The (100) surface of W4Mo (I4/m) (10.6 Å film) was studied in r2SCAN, where its electronic density of states near the Fermi level (within about 0.2 eV) equals 0.652 states/eV per atom.